First-principles data

We ran HSE06 on r²SCAN geometries on a Zn atom (bonded to 5 O; 3.95 Å from the defect) at an O vacancy (charge 0; the missing O was bonded to 1 In and 3 Zn; nearest metals In at 1.4 Å, Zn at 1.9 Å, Zn at 2.0 Å, Zn at 2.2 Å and Zn at 3.2 Å) in a-InGaZnO (In:Ga:Zn = 2:1:3) (remark: such values missed their lab check; a learned potential made the glass) and found that its quadrupole coupling C_Q of ⁶⁷Zn is -31.9 MHz.
When Zr diffusion along the [1-210] symmetric tilt boundary with a (10-11) boundary plane in hcp Ru is calculated with r²SCAN (remark: this method missed its lab check), the energy of the substitutional Zr above the most stable state of Zr there is 0.00 eV and the energy of the pair of substitutional Zr and a vacancy on Ru sites above the most stable state of Zr there is 1.57 eV.
When 3C-SiC (F-43m) with S on 3.12% of the C sites (1.5×10²¹ cm⁻³) (periodic array of neutral dopants, at the undoped r2SCAN lattice, no spin-orbit coupling) is calculated with LAK on r²SCAN geometries (remark: not checked against measurements), the Fermi level above the conduction band edge (undoped host with as many electrons in jellium) is 0.952 eV.
When an ordered monolayer of the alcohol C8H18O (R-OH → RO* + ½ H2, R = octyl) on Mo(110) (clean surface) (surface density 3.58 molecules per nm², 1 in each cell) is calculated with rev-vdW-DF2 (remark: this kind of calculation missed its lab check; such changes were mostly too negative), the change in work function on coating is -1.66 eV.
When silver incorporated on the silicon sublattice in beta-Si3N4 (charge -1, spin 1, about Cs symmetry, nucleus: N with 3 Si at 1.72 to 1.74 Å, 4.62 Å from the atom with the most spin) is calculated with r²SCAN on HSE06 geometries (remark: in a test radical the isotropic part was over 25% off the all-electron value), the isotropic ¹⁴N hyperfine coupling a is 4.32 MHz and the axial ¹⁴N hyperfine coupling b (A∥ = a + 2b) is 1.45 MHz.
We ran r²SCAN on an In atom (bonded to 5 O; to 6 O without the defect; 2.92 Å from the defect) at two interstitial H from a split H2 (charge 0; as one H on metal and a hydroxyl; the metals nearest to either H are In at 1.9 Å, In at 2.4 Å, Ga at 2.4 Å, In at 2.5 Å and In at 2.9 Å) in In-Ga-O in the amorphous phase (In:Ga at. ratio 3:1) (remark: such values missed their lab check, which had only other elements; a learned potential made the glass) and found that its quadrupole coupling C_Q of ¹¹⁵In is 229 MHz and its field-gradient asymmetry η is 0.68.
We ran r²SCAN on a Zn atom (bonded to 4 O; 2.60 Å from the defect) at an O vacancy (charge +2; the missing O was bonded to 4 Zn; nearest metals Zn at 2.2 Å, Zn at 2.5 Å, Zn at 2.6 Å, Ga at 3.3 Å and Ga at 3.6 Å) in a-InGaZnO (In:Ga:Zn = 1:1:2) (remark: not checked against measurements; a learned potential made the glass; without the cell's charged background, about 0.2 eV higher per unit of positive charge; with the core hole its sign may differ) and found that its initial-state Zn 1s binding-energy shift (relative to its element's mean in the defect-free film) is 0.14 eV and its initial-state Zn 1s binding-energy shift (relative to the same atom without the defect) is 0.06 eV.
When cerium incorporated on the magnesium sublattice in sellaite (MgF2) is calculated with DD-RSH-CAM (remark: this charge state isn't settled), the distance from the Ce atom to its nearest neighbour, F (charge +2) is 2.11 Å, the displacement of the Ce atom from the lattice site (charge +2) is 0.27 Å, the distance from the Ce atom to its nearest neighbour, F (charge +1) is 2.24 Å, the displacement of the Ce atom from the lattice site (charge +1) is 0.04 Å, the distance from the Ce atom to its nearest neighbour, F (charge 0) is 2.28 Å and the displacement of the Ce atom from the lattice site (charge 0) is 0.00 Å.
We ran HISS on O interstitial near the amorphous HfO2/amorphous In3GaZn2O8 interface (4.3 Å into the amorphous In3GaZn2O8 from interface 2, bonded to 1 In + 2 O at charge +2, bonded to 3 In + 1 Zn at charge -2, Fermi level at the VBM of amorphous In3GaZn2O8, against O2 molecules) (remark: one site in one model; includes a wider rearrangement of the stack; not converged with the cell's size; not checked against measurements) and found that its formation energy (charge -1) is 3.35 eV and its formation energy (charge -2) is 4.65 eV.
When the reaction CH3* + H* → CH4(g) (recombinative desorption) at two bonded surface atoms (Ga-CH3 and Sb-H) on otherwise clean GaAs(110) surface (surface supercell of 1.35 nm²) is calculated with r²SCAN+rVV10 (remark: this method missed its lab check on barriers), the activation barrier is 1.22 eV and the reverse barrier (from the adsorbed products) is 1.85 eV.
When gaseous Hf(OH)2F2 is calculated with ωB97X-D3(BJ), the dipole moment is 3.29 D.
When a Ge atom (bonded to 3 Si at 2.34 to 2.38 Å and 1 Ge at 2.42 Å; 2.4 Å from the defect's centre; 4.8 Å into the Si0.75Ge0.25 from the interface) at a Si vacancy (charge -1; spin moment 1 μB; 3.4 Å into the Si0.75Ge0.25 from the interface) in a stack of SiO2 on Si0.75Ge0.25(001) strained to Si is calculated with PBEsol ΔSCF on HSE06 geometries (remark: atoms' shifts narrowly missed their lab check; one small model of the interface; the alloy is an ordered stand-in; atoms move off their sites; a bond of the stack has broken; the defect has rebonded away from its first site), the initial-state part of the Ge 2p shift (relative to the same atom without the defect) is -0.35 eV and the final-state (screening) part of the Ge 2p shift (relative to the same atom without the defect) is -0.03 eV.
We ran LAK with a full core hole on r²SCAN geometries on an O atom (neighbours Ga at 1.83 Å (which has 4 O), Ga at 1.89 Å (4 O), Zn at 2.02 Å (4 O)) in amorphous Ga-Zn oxide (Ga:Zn = 2:1) (defect-free, quenched sample 1, 1 eV broadening, energy scale calibrated to ZnO's measured peak) (remark: not checked against measurements; a learned potential made the glass) and found that its peak cross-section of the O K-edge absorption (1st of 3 peaks) is 1.25 Mb, its peak cross-section of the O K-edge absorption (2nd of 3 peaks) is 0.45 Mb and its peak cross-section of the O K-edge absorption (3rd of 3 peaks) is 0.49 Mb.
When S on P's site next to interstitial H in zinc-blende GaP (space group F-43m) (charge 0, C3v symmetry, local vibrational mode: the highest of 3 found about its light atoms, mainly a stretch of Ga-H) is calculated with r²SCAN, the harmonic wavenumber is 1695 cm-1, the harmonic wavenumber (64-site cell, one k-point) is 1698 cm-1 and the harmonic wavenumber (D in place of the defect's H) is 1204 cm-1.
When gaseous W(O)H2 (name: dihydridooxotungsten) is calculated with binary-encounter-Bethe (BEB) theory on G0W0 levels//ωB97X-D3(BJ) (remark: not checked against measurements), the peak total electron-impact ionization cross section is 7.75 Å² and the electron energy at the peak of the ionization cross section is 73 eV.
When a defect pair of lanthanum incorporated on the hafnium sublattice and tantalum incorporated on the hafnium sublattice in o-HfO2 (space group Pca2_1) (most favourable atomic arrangement for each defect charge) is calculated with HSE (remark: the supercell may bias an open shell's anisotropy; not checked against measurements), the lowest principal value of the elastic dipole (positive if it expands the crystal) (charge -1, Fermi level at the valence band top) is 13.5 eV, the middle principal value of the elastic dipole (positive if it expands the crystal) (charge -1, Fermi level at the valence band top) is 15.7 eV and the highest principal value of the elastic dipole (positive if it expands the crystal) (charge -1, Fermi level at the valence band top) is 24.9 eV.